Relaxed structures from a DFT study of interstitial B at the C core of the 90° Shockley partial in SiC (F-43m)

They can include metastable forms and reference structures, such as a clean host or a free molecule. Learned potentials proposed many of the starting structures, and made any amorphous part.

The defect in the dipole's cell (BC288Si288, charge -1), relaxed in r2SCAN:
577
Lattice="15.0888 -15.1411 0.0158 16.9147 15.1411 -0.0209 0 0 12.3218" pbc="T T T"
C 15.723 -12.928 0.014
Si 17.467 -12.287 0.014
C 12.067 -10.413 0.011
Si 13.844 -9.78 0.011
C 8.444 -7.891 0.013
C 13.823 -7.884 0.006
Si 15.605 -7.257 0.006
C 15.63 -5.368 0.006
Si 22.67 -4.815 0.011
Si 6.603 -4.701 0.009
Si 17.412 -4.74 0.005
C 22.68 -2.971 0.005
C 17.494 -2.854 0.007
C 27.851 -2.888 0.02
C 6.53 -2.807 0.005
Si 24.419 -2.328 0.021
Si 2.886 -2.198 0.012
Si 14.016 -2.198 0.003
Si 19.276 -2.227 0.009
C 2.638 -0.31 0.035
C 14.269 -0.315 0.004
C 19.459 -0.338 0.012
C 29.422 -0.328 0
Si 21.266 0.246 0.016
Si 0.834 0.32 0.011
Si 16.064 0.321 -0.002
Si 27.606 0.265 0.048
Si 6.059 0.361 0.017
C 16.267 2.21 -0.002
C 27.291 2.171 0.003
Si 23.555 2.708 0.017
Si 18.072 2.839 -0.002
Si 29.061 2.827 -0.001
Si 12.822 2.905 -0.002
C 18.152 4.731 -0.003
C 23.552 4.654 0.004
C 12.867 4.771 0
Si 19.952 5.348 -0.001
Si 25.358 5.315 0.001
Si 14.63 5.384 -0.002
C 19.969 7.248 -0.003
C 14.639 7.261 -0.002
Si 11.106 7.872 0.008
Si 16.404 7.891 -0.005
Si 21.76 7.877 -0.001
C 11.083 9.736 0.026
C 16.37 9.777 -0.008
C 21.736 9.782 -0.008
Si 12.828 10.386 0.004
Si 18.134 10.409 -0.01
C 18.045 12.297 -0.014
Si 14.483 12.924 -0.005
Si 10.907 0.506 0.137
Si 8.812 0.51 1.167
C 9.406 -2.735 1.449
C 20.038 -10.365 1.529
Si 16.512 -9.772 1.548
C 11.131 -7.891 1.545
C 16.491 -7.886 1.545
C 21.78 -7.878 1.533
Si 12.928 -7.257 1.548
Si 18.259 -7.253 1.543
Si 23.552 -7.281 1.542
C 12.958 -5.355 1.548
C 18.278 -5.374 1.543
C 23.542 -5.435 1.545
C 7.551 -5.304 1.545
Si 20.052 -4.761 1.542
Si 9.365 -4.666 1.507
Si 14.76 -4.732 1.548
C 20.115 -2.882 1.54
Si 21.891 -2.289 1.544
Si 11.328 -2.152 1.527
C 22.085 -0.408 1.522
C 26.794 -0.399 1.527
Si 18.67 0.312 1.549
Si 30.225 0.311 1.542
C 3.272 2.228 1.535
C 13.641 2.222 1.539
C 18.938 2.2 1.541
C 8.45 2.324 1.466
Si 26.293 2.69 1.547
Si 20.785 2.802 1.54
Si 4.99 2.906 1.517
Si 15.419 2.852 1.541
Si 10.201 2.954 1.522
C 15.494 4.739 1.538
C 20.843 4.706 1.54
C 26.251 4.651 1.536
C 10.222 4.803 1.533
Si 6.703 5.407 1.506
Si 11.99 5.393 1.537
Si 17.275 5.369 1.537
C 22.672 7.237 1.539
C 11.991 7.256 1.543
C 17.294 7.26 1.535
Si 13.751 7.886 1.538
Si 19.075 7.888 1.535
C 13.72 9.759 1.538
C 19.048 9.784 1.532
Si 15.47 10.403 1.533
Si 20.827 10.426 1.532
C 15.389 12.284 1.529
Si 17.126 12.932 1.528
C 16.934 14.822 1.53
C 13.074 -12.932 1.556
Si 14.829 -12.296 1.555
C 14.749 -10.404 1.55
Si 11.137 -9.813 1.552
Si 7.547 -7.242 1.554
Si 25.28 -4.769 1.578
C 25.227 -2.884 1.614
C 3.836 -2.817 1.555
C 14.854 -2.839 1.553
Si 16.663 -2.206 1.551
Si 26.955 -2.21 1.56
Si 5.617 -2.147 1.568
C 5.352 -0.257 1.615
C 11.744 -0.299 1.589
C 16.867 -0.319 1.554
Si 23.943 0.171 1.628
Si 3.497 0.342 1.567
Si 13.484 0.33 1.561
C 24.401 2.06 1.586
Si 22.661 5.304 1.55
C 9.087 -0.277 2.89
Si 8.598 -2.105 3.021
Si 21.327 0.256 3.04
Si 27.549 0.272 3.011
Si 7.583 2.953 3.014
C 7.585 4.808 3.04
C 15.732 -12.925 3.095
Si 17.477 -12.285 3.095
C 12.067 -10.414 3.09
C 17.405 -10.401 3.088
Si 13.844 -9.779 3.088
Si 19.157 -9.758 3.08
C 8.444 -7.893 3.091
C 13.827 -7.884 3.086
C 19.134 -7.887 3.081
Si 15.608 -7.255 3.085
Si 20.898 -7.27 3.076
Si 10.236 -7.238 3.082
C 15.639 -5.365 3.085
C 20.9 -5.416 3.08
C 10.253 -5.307 3.07
Si 22.668 -4.84 3.081
Si 12.074 -4.706 3.087
Si 17.423 -4.735 3.084
Si 6.655 -4.644 3.09
C 22.67 -3.022 3.075
C 27.857 -2.891 3.085
C 12.151 -2.806 3.098
C 17.516 -2.849 3.084
C 6.651 -2.673 3.091
Si 2.881 -2.2 3.09
Si 14.005 -2.19 3.095
Si 19.308 -2.223 3.082
C 2.65 -0.308 3.093
C 14.264 -0.306 3.121
C 19.511 -0.337 3.078
C 29.4 -0.324 3.076
Si 0.853 0.322 3.083
Si 10.856 0.35 3.09
Si 16.063 0.327 3.104
C 21.654 2.146 3.091
C 11.012 2.242 3.058
C 16.271 2.215 3.083
C 27.286 2.175 3.077
C 5.83 2.354 3.069
Si 23.548 2.703 3.139
Si 18.076 2.845 3.08
Si 29.057 2.827 3.069
Si 12.786 2.861 3.073
C 23.555 4.649 3.103
C 12.846 4.742 3.076
C 18.156 4.738 3.078
Si 25.358 5.311 3.077
Si 9.347 5.41 3.068
Si 14.619 5.37 3.076
Si 19.957 5.355 3.078
C 14.632 7.25 3.075
C 9.342 7.263 3.074
C 19.979 7.261 3.075
Si 11.106 7.877 3.078
Si 16.4 7.885 3.075
Si 21.776 7.894 3.075
C 11.085 9.739 3.086
C 16.368 9.771 3.072
C 21.768 9.821 3.071
Si 12.832 10.385 3.076
Si 18.132 10.405 3.071
C 18.043 12.294 3.067
Si 14.484 12.929 3.063
Si 24.351 -2.318 3.214
Si 6.023 0.504 3.216
C 23.859 -0.525 3.67
Si 8.11 0.514 4.251
C 22.319 -0.503 4.409
C 8.442 2.325 4.549
C 13.068 -12.932 4.635
Si 14.828 -12.296 4.635
C 14.748 -10.404 4.63
C 20.037 -10.36 4.63
Si 11.158 -9.782 4.628
Si 16.513 -9.771 4.628
C 11.143 -7.873 4.622
C 16.493 -7.884 4.625
C 21.782 -7.875 4.617
Si 18.262 -7.251 4.621
Si 23.551 -7.273 4.63
Si 7.546 -7.241 4.63
Si 12.936 -7.248 4.624
C 12.967 -5.351 4.622
C 18.286 -5.373 4.623
C 23.547 -5.421 4.634
C 7.55 -5.307 4.63
Si 20.061 -4.762 4.619
Si 9.362 -4.667 4.621
Si 14.769 -4.728 4.624
C 20.133 -2.89 4.62
C 3.82 -2.836 4.624
C 14.872 -2.839 4.626
C 9.398 -2.737 4.618
Si 21.913 -2.325 4.601
Si 26.98 -2.261 4.611
Si 16.684 -2.202 4.625
Si 5.583 -2.148 4.628
C 26.801 -0.373 4.551
C 16.913 -0.317 4.629
Si 18.721 0.315 4.615
Si 30.222 0.313 4.604
C 3.267 2.23 4.625
C 13.627 2.227 4.62
C 18.941 2.206 4.619
Si 20.777 2.812 4.614
Si 26.364 2.803 4.625
Si 4.987 2.913 4.621
Si 10.195 2.91 4.596
Si 15.415 2.853 4.619
C 15.491 4.74 4.618
C 20.841 4.715 4.619
C 26.289 4.711 4.618
C 10.218 4.776 4.604
Si 22.656 5.322 4.627
Si 6.705 5.407 4.591
Si 11.984 5.384 4.614
Si 17.274 5.368 4.617
C 22.669 7.247 4.618
C 11.987 7.251 4.616
C 17.292 7.257 4.615
Si 13.75 7.878 4.614
Si 19.074 7.884 4.615
C 13.722 9.748 4.611
C 19.044 9.777 4.611
Si 15.47 10.4 4.611
Si 20.822 10.416 4.61
C 15.39 12.284 4.604
Si 17.13 12.932 4.607
C 16.946 14.825 4.609
Si 25.305 -4.809 4.652
C 25.289 -2.964 4.684
Si 11.283 -2.153 4.652
C 5.179 -0.284 4.683
C 11.556 -0.266 4.697
Si 3.438 0.335 4.651
Si 13.413 0.345 4.652
C 24.578 2.131 4.697
Si 25.033 0.247 4.866
C 7.833 -0.283 5.96
C 10.269 -5.329 6.149
Si 8.32 -2.139 6.093
C 19.618 -0.337 6.109
C 29.397 -0.336 6.142
Si 21.51 0.257 6.054
Si 27.594 0.261 6.088
C 21.692 2.155 6.129
C 5.882 2.258 6.145
Si 7.592 2.94 6.102
C 7.583 4.796 6.126
Si 9.347 5.396 6.144
Si 12.836 10.362 6.15
C 18.048 12.295 6.149
Si 14.489 12.91 6.141
C 15.731 -12.924 6.177
Si 17.473 -12.282 6.176
C 12.065 -10.412 6.171
C 17.406 -10.394 6.169
Si 13.845 -9.777 6.171
Si 19.156 -9.738 6.162
C 8.446 -7.884 6.173
C 13.827 -7.881 6.167
C 19.142 -7.865 6.162
Si 15.611 -7.252 6.166
Si 10.242 -7.243 6.162
Si 20.91 -7.247 6.158
C 15.642 -5.361 6.166
C 20.929 -5.375 6.163
Si 22.704 -4.776 6.173
Si 6.604 -4.699 6.169
Si 12.085 -4.715 6.161
Si 17.43 -4.731 6.163
C 22.758 -2.896 6.175
C 27.864 -2.914 6.152
C 6.53 -2.806 6.166
C 12.184 -2.823 6.16
C 17.53 -2.843 6.162
Si 2.89 -2.198 6.174
Si 14.019 -2.195 6.163
Si 19.333 -2.218 6.152
C 2.648 -0.31 6.202
C 14.272 -0.31 6.164
Si 0.85 0.323 6.178
Si 16.07 0.327 6.154
Si 6.061 0.362 6.179
C 16.269 2.215 6.159
C 27.289 2.159 6.163
C 11.069 2.352 6.152
Si 23.558 2.749 6.184
Si 18.076 2.844 6.155
Si 29.062 2.83 6.157
Si 12.82 2.907 6.158
C 18.153 4.735 6.158
C 23.556 4.677 6.168
C 12.866 4.774 6.157
Si 19.954 5.348 6.16
Si 25.359 5.325 6.156
Si 14.629 5.385 6.158
C 19.97 7.248 6.158
C 9.342 7.251 6.152
C 14.638 7.261 6.157
Si 11.109 7.859 6.162
Si 16.404 7.89 6.156
Si 21.761 7.879 6.158
C 11.089 9.714 6.175
C 16.371 9.774 6.153
C 21.737 9.783 6.152
Si 18.136 10.407 6.152
Si 24.539 -2.32 6.274
Si 10.904 0.507 6.299
C 25.074 -0.503 6.665
Si 8.812 0.51 7.329
C 26.619 -0.494 7.474
C 9.407 -2.733 7.609
C 8.45 2.324 7.627
C 13.075 -12.933 7.71
Si 14.832 -12.294 7.714
C 14.75 -10.403 7.71
C 20.039 -10.363 7.691
Si 11.139 -9.806 7.711
Si 16.515 -9.768 7.708
C 11.133 -7.887 7.706
C 16.495 -7.881 7.706
C 21.779 -7.875 7.696
Si 12.931 -7.254 7.707
Si 23.548 -7.281 7.706
Si 7.548 -7.236 7.714
Si 18.265 -7.246 7.703
C 12.961 -5.352 7.707
C 18.291 -5.365 7.704
C 23.542 -5.432 7.714
C 7.551 -5.301 7.705
Si 9.366 -4.663 7.667
Si 14.765 -4.729 7.705
Si 20.067 -4.744 7.703
C 20.147 -2.863 7.701
C 3.837 -2.818 7.717
C 14.863 -2.836 7.706
Si 21.93 -2.257 7.707
Si 26.981 -2.327 7.693
Si 11.329 -2.15 7.686
Si 16.678 -2.203 7.697
Si 5.618 -2.147 7.73
C 22.169 -0.375 7.665
C 11.745 -0.298 7.748
C 16.907 -0.317 7.684
Si 3.502 0.343 7.731
Si 13.485 0.333 7.718
Si 18.733 0.31 7.658
Si 30.213 0.313 7.677
C 3.274 2.23 7.698
C 13.641 2.225 7.699
C 18.955 2.198 7.688
Si 26.286 2.72 7.698
Si 20.8 2.793 7.692
Si 4.992 2.908 7.678
Si 15.419 2.855 7.7
Si 10.2 2.953 7.684
C 15.493 4.742 7.699
C 20.85 4.702 7.698
C 26.254 4.664 7.694
C 10.222 4.801 7.694
Si 22.66 5.32 7.71
Si 6.702 5.409 7.667
Si 11.991 5.388 7.698
Si 17.276 5.369 7.698
C 11.992 7.248 7.703
C 22.671 7.246 7.7
C 17.293 7.259 7.698
Si 13.751 7.88 7.699
Si 19.075 7.887 7.697
C 13.72 9.754 7.698
C 19.048 9.783 7.695
Si 15.471 10.398 7.692
Si 20.827 10.425 7.693
C 15.388 12.28 7.684
Si 17.126 12.93 7.686
C 16.922 14.821 7.684
Si 25.303 -4.846 7.75
C 25.288 -3.018 7.804
C 5.354 -0.257 7.777
C 24.396 2.11 7.763
Si 23.967 0.23 7.92
C 9.088 -0.277 9.053
Si 27.48 0.26 9.132
C 12.062 -10.421 9.249
C 17.404 -10.4 9.248
Si 13.843 -9.783 9.248
Si 19.157 -9.756 9.241
C 13.825 -7.887 9.246
C 19.136 -7.882 9.243
Si 15.607 -7.257 9.245
Si 20.901 -7.262 9.239
Si 10.239 -7.233 9.242
C 15.636 -5.367 9.243
C 20.905 -5.4 9.245
C 10.255 -5.304 9.23
Si 22.674 -4.81 9.249
Si 12.075 -4.704 9.246
Si 17.419 -4.736 9.241
C 17.508 -2.85 9.237
Si 14.008 -2.19 9.249
Si 19.294 -2.224 9.231
Si 8.598 -2.105 9.182
C 19.493 -0.336 9.212
C 29.337 -0.335 9.173
Si 0.844 0.322 9.239
Si 16.079 0.324 9.244
Si 21.299 0.256 9.201
C 11.013 2.241 9.219
C 16.276 2.212 9.237
C 27.269 2.163 9.216
C 5.83 2.354 9.23
Si 18.082 2.838 9.233
Si 29.055 2.818 9.222
Si 12.787 2.861 9.235
Si 7.582 2.952 9.176
C 12.846 4.742 9.239
C 18.158 4.733 9.236
C 7.584 4.806 9.201
Si 19.96 5.35 9.238
Si 25.361 5.325 9.238
Si 9.346 5.406 9.229
Si 14.618 5.37 9.239
C 9.342 7.257 9.234
C 14.63 7.251 9.24
C 19.98 7.258 9.236
Si 11.112 7.853 9.249
Si 16.399 7.885 9.238
Si 21.776 7.896 9.238
C 16.365 9.772 9.235
C 21.767 9.822 9.233
Si 12.833 10.368 9.243
Si 18.131 10.405 9.233
C 18.039 12.294 9.228
Si 14.483 12.918 9.216
C 15.731 -12.926 9.254
Si 17.476 -12.285 9.256
C 8.445 -7.886 9.251
Si 6.655 -4.643 9.252
C 22.69 -2.961 9.258
C 27.86 -2.895 9.252
C 12.154 -2.805 9.256
C 6.651 -2.674 9.253
Si 24.434 -2.346 9.333
Si 2.878 -2.201 9.251
C 2.644 -0.308 9.251
C 14.274 -0.306 9.27
Si 10.857 0.349 9.251
C 21.662 2.143 9.261
Si 23.556 2.751 9.302
C 23.552 4.677 9.267
C 11.098 9.699 9.264
Si 6.024 0.503 9.379
C 24.281 -0.496 9.574
Si 8.111 0.514 10.413
C 8.442 2.325 10.71
C 13.056 -12.938 10.787
Si 14.821 -12.303 10.792
C 14.743 -10.411 10.79
C 20.036 -10.362 10.79
Si 11.164 -9.776 10.79
Si 16.508 -9.777 10.789
C 11.145 -7.87 10.782
C 16.485 -7.891 10.786
C 21.78 -7.877 10.778
Si 18.252 -7.26 10.783
Si 23.549 -7.275 10.787
Si 7.546 -7.241 10.794
Si 12.936 -7.248 10.785
C 12.965 -5.352 10.782
C 18.265 -5.386 10.784
C 23.544 -5.424 10.792
C 7.55 -5.307 10.791
Si 20.032 -4.781 10.784
Si 25.308 -4.821 10.814
Si 9.362 -4.667 10.782
Si 14.765 -4.731 10.784
C 25.295 -2.979 10.837
C 20.062 -2.916 10.784
C 3.818 -2.836 10.784
C 14.864 -2.843 10.784
C 9.399 -2.737 10.779
Si 21.814 -2.366 10.791
Si 26.99 -2.262 10.801
Si 11.286 -2.154 10.811
Si 16.671 -2.208 10.781
Si 5.582 -2.148 10.789
C 21.872 -0.5 10.779
C 26.934 -0.371 10.768
C 5.176 -0.285 10.843
C 16.895 -0.323 10.78
Si 3.433 0.334 10.81
Si 13.421 0.342 10.808
Si 18.689 0.31 10.773
Si 30.177 0.308 10.754
C 3.265 2.228 10.785
C 13.63 2.225 10.78
C 18.935 2.198 10.778
C 24.611 2.161 10.823
Si 15.418 2.848 10.777
Si 20.77 2.804 10.784
Si 26.379 2.834 10.787
Si 4.986 2.911 10.781
Si 10.196 2.908 10.757
C 15.492 4.737 10.778
C 20.84 4.71 10.782
C 26.298 4.727 10.775
C 10.218 4.774 10.765
Si 22.652 5.324 10.794
Si 6.703 5.405 10.751
Si 11.985 5.38 10.782
Si 17.276 5.364 10.777
C 11.989 7.246 10.79
C 22.668 7.248 10.782
C 17.292 7.255 10.776
Si 13.749 7.881 10.782
Si 19.074 7.882 10.776
C 13.718 9.756 10.784
C 19.043 9.776 10.771
Si 15.467 10.404 10.775
Si 20.821 10.416 10.772
C 15.381 12.291 10.767
Si 17.122 12.933 10.766
C 16.917 14.825 10.752
B 23.349 -0.459 10.873
C 11.562 -0.267 10.855
Si 25.245 0.31 10.88
C 7.832 -0.284 12.121
C 24.269 -0.49 12.185
C 17.4 -10.4 12.33
Si 19.15 -9.746 12.323
C 19.131 -7.878 12.323
Si 20.898 -7.264 12.319
Si 10.241 -7.247 12.324
C 20.901 -5.405 12.322
C 10.268 -5.332 12.311
Si 12.083 -4.718 12.323
C 12.182 -2.825 12.322
Si 8.32 -2.139 12.254
C 21.652 2.134 12.309
C 5.881 2.258 12.305
C 11.07 2.351 12.313
Si 7.592 2.94 12.262
C 7.584 4.795 12.286
Si 9.348 5.397 12.303
C 9.343 7.252 12.31
